{"formula": "CuAl2", "sg": "I4/mcm", "case": "C-F interstitial pair, θ-phase supercell with 96 lattice sites", "xc": "PBEsol on rescaled r²SCAN geometries", "remark": "not checked against measurements; the interaction reaches far, so further shells and periodic images may matter; only an order of magnitude, with no vibrational entropy", "log10 of the equilibrium pairing constant (the pairs' concentration over the product of the lone atoms', all per host atom, in dilute solution at 100 °C)": 4.2, "log10 of the equilibrium pairing constant (the pairs' concentration over the product of the lone atoms', all per host atom, in dilute solution at 400 °C)": 2.9}
{"formula": "wurtzite AlN", "sg": "P63mc", "case": "Ca on Al's site next to Hf on Al's site, in its lowest form at each charge", "xc": "r2SCAN", "remark": "not checked against measurements", "lowest principal value of the elastic dipole (positive if it expands the crystal) (charge -1, Fermi level at the valence band top) [eV]": 16.5, "middle principal value of the elastic dipole (positive if it expands the crystal) (charge -1, Fermi level at the valence band top) [eV]": 35.2, "highest principal value of the elastic dipole (positive if it expands the crystal) (charge -1, Fermi level at the valence band top) [eV]": 36.4}
{"formula": "beta-Ga2O3", "sg": "C2/m", "case": "Ca on Ga's site next to Cl on O's site, in its lowest form at each charge", "xc": "HSE06", "remark": "not checked against measurements", "relaxation volume (charge +2, Fermi level at the valence band top) [Å³]": 20.1, "relaxation volume (charge +2, Fermi level at the conduction band bottom) [Å³]": 35.0}
{"formula": "adsorbate-free TiN(111) ending in a top layer of Ti", "case": "etch step CH3F(g) → CH3 (on 3 Ti) + F (on 3 Ti) (CH3F breaking its C-F bond), periodic surface cell, 0.93 nm² in area", "xc": "r²SCAN+rVV10", "remark": "r2SCAN+rVV10's magnetism here may be an artefact", "F-C distance at the transition state (a bond that the reaction breaks) [Å]": 1.67, "lower bound on the transition state's imaginary frequency [cm-1]": 836}